formula	symmetry	case	functional	remark	result
Ba₃SSe₂	#71	-	GW (G0W0 from PBEsol)	-	computed bandgap 3.1 eV
LaZn3Ga	I4mm	-	DFT (r2SCAN)	-	formation energy per atom -0.5 eV per atom
Rb2SeBr4	I4/mmm	+1% biaxial strain in the (110) plane	GW (G0W0 from PBE)	-	computed bandgap 3.8 eV
Al₂CO	#115	-2% biaxial strain in the (001) plane	DFT (r2SCAN)	-	volume 11 Å³/atom
SrLaNaSSe₂	#63	-	DFT (r2SCAN)	-	computed bandgap 2.2 eV
MgHg2MnTe4	P-4m2	-	hybrid DFT (HSE06)	not the ground state	largest local magnetic moment (spin contribution) 4.658 μ_B
BaZn₄Ge₂Si	#123	-	HSE03	-	computed bandgap 0.0 eV
Au₂CdGeTe₄	#121	on the lattice of Au2CdSiTe4	HSE12s	-	computed bandgap 0.0 eV